| formula | space group | case | functional | remark | result | experimental value |
|---|---|---|---|---|---|---|
| amorphous SiO2 with 4.1 OH per nm² | - | etch step (*O)2Si(OH)2 + H2O(g) + NH3(g) → (*O)Si(OH)3 + *OH + NH3(g) (H2O breaking the Si-O back bond, with NH3 as the proton's relay; once the site has reacted with 1 H2O), at the Si that starts bonded to O at 1.61, O at 1.63, O at 1.63 and O at 1.63 Å, whose 1.63 Å bond breaks, 1.45 nm² cell | rev-vdW-DF2//r2SCAN+rVV10 | r2SCAN+rVV10 missed its lab check on barriers; a higher saddle may lie on the way; one patch of a glass that a learned potential made; one site of one small amorphous model; the surface is metastable, as it has a lower form | activation barrier (from the adsorbed state) 1.07 eV; transition-state energy (relative to the separated reactants) -0.50 eV; reverse barrier (from an intermediate) 0.53 eV; overall barrier (largest rise from any state to a later one, desorption included) 1.35 eV | - |
| rhombohedral ZnInGaO$_4$ (zinc indium gallium oxide) | R3m, rhombohedral | Cr$_{Ga}$ center | HSE06 | less sure for a partly filled d or f shell; the host's gap may be too narrow; this method missed its lab check | transition level above valence band (+1/0) 1.59 eV; transition level below conduction band (+1/0) 1.44 eV | - |
| hydroxylated (0001) slab of wurtzite ZnO (bridging OH: 5.6 nm⁻²) | - | surface O atom (bonded to H and 2 Zn; accepting an H bond from O; 0.2 Å above the adsorbate-free surface's top heavy atom) beside the adsorbed product of the step O-H* + GaMe3 → O-GaMe2* + CH4, 0.92 nm⁻² coverage | HSE06 ΔSCF on r2SCAN+rVV10 geometries | its lab check passed, but had no case like this; the slab has an unscreened polarization field; the slab's own field lowers the top's lines by roughly 0.2 eV against the substrate's; the product may have lower forms | core-level O 1s binding energy (from the vacuum level of the adsorbate-free surface, calibrated to one measured line) 534.40 eV; core-level O 1s binding-energy shift (relative to the substrate's own line) 1.29 eV | - |
| cubic intermetallic Ni$_3$Al | Pm$\bar{3}$m, cubic | F at a vacancy trap on the Ni sublattice, F neighboring 1 Al and 2 Ni, vacancy creation included, reference states: F$_2$(g) for added F, elemental nickel for removed Ni | RPBE on rescaled r2SCAN geometries | not checked against measurements; run without spin, though r2SCAN would give the crystal moments | solution energy (without zero-point energy) 0.24 eV; solution energy (with zero-point energy from r2SCAN) 0.25 eV | - |
| CCHCHCHO(a) → CCHCCHO(a) + H(a) on the Mo(321) facet | - | - | harmonic transition-state theory on RPBE//rev-vdW-DF2 | - | log10 of the forward rate constant in s⁻¹ (200 °C) 11.3; log10 of the forward rate constant in s⁻¹ (300 °C) 11.7; log10 of the forward rate constant in s⁻¹ (400 °C) 12.0; log10 of the backward rate constant in s⁻¹ (300 °C, per site at unit coverages) 4.1 | - |
| gas-phase reaction B(CF3)Cl2 → BCl2 + CF3 | - | - | PBE0-D3(BJ) | not checked against measurements | bond dissociation enthalpy at 298 K 396.6 kJ/mol; reaction entropy at 298 K and 1 bar 169 J/(mol K) | - |
| bare Si0.5Ge0.5(100), with buckled dimers (p(2×2)) versus amorphous SiO2 with 4.1 OH per nm² | - | initial uptake of AsH3 with no inhibitor, under 10 Pa of precursor | transition-state theory on optB88-vdW//r2SCAN+rVV10 (no better than guessing on published processes) | r2SCAN+rVV10 missed its lab check on sticking probabilities; first steps on ideal surfaces, not a film's selectivity; one patch of a glass that a learned potential made; the limits are for a further step that takes 1 s or no time; the slab has a lower form; this approach missed its lab check on selectivity; uptake on bare SiGe may be too low | lower limit of log10 of the uptake rate on bare SiGe over that on SiO2 (400 °C) 11.5; lower limit of log10 of the uptake rate on bare SiGe over that on SiO2 (500 °C) 8.3; lower limit of log10 of the uptake rate on bare SiGe over that on SiO2 (600 °C) 5.9; upper limit of log10 of the uptake rate on bare SiGe over that on SiO2 (400 °C) 17.9; upper limit of log10 of the uptake rate on bare SiGe over that on SiO2 (500 °C) 15.7; upper limit of log10 of the uptake rate on bare SiGe over that on SiO2 (600 °C) 13.9 | - |
| B2 CuBe | - | - | RPBE | - | lattice constant a 2.7197 Å | a = 2.7 Å (CsCl type, 298 K) |